wurtzite gallium mononitride (space group P63mc, no. 186), As_N–As_N center, charge +1, spin 1/2, about Cs symmetry, nucleus: Ga with 4 N at 1.95 to 1.96 Å, 3.31 Å from the atom with the most spin, mean of 2 alike by PBEsol on HSE06 geometries (remark: the isotropic part lacks core polarization) → A_iso(⁶⁹Ga) -5.32 MHz, ⁶⁹Ga anisotropic hyperfine parameter b (A∥ = a + 2b) 1.00 MHz
beta-Ga2O3 (space group C2/m), Be on Ga's site next to Ti on Ga's site, charge +1, spin 1/2, on the Ga site with 4 O at a mean 1.84 Å and the Ga site with 6 O at a mean 2.00 Å, about Cs symmetry, nucleus: Ga with 4 O at 1.82 to 1.86 Å, 3.24 Å from the atom with the most spin by r2SCAN on HSE06 geometries (remark: the isotropic part lacks core polarization; in a test radical the isotropic part was over 25% off the all-electron value) → A_iso(⁶⁹Ga) -2.33 MHz, ⁶⁹Ga anisotropic hyperfine parameter b (A∥ = a + 2b) 0.48 MHz
ZB gallium monoarsenide, V_As–Be_Ga center, charge +1, spin 1/2, about Cs symmetry, nucleus: Ga with 4 As at 2.45 to 2.48 Å, 4.04 Å from the atom with the most spin, mean of 2 alike by PBEsol on HSE06 geometries (remark: this charge is never the stable one; the isotropic part lacks core polarization) → A_iso(⁶⁹Ga) 48.5 MHz, ⁶⁹Ga anisotropic hyperfine parameter b (A∥ = a + 2b) 3.74 MHz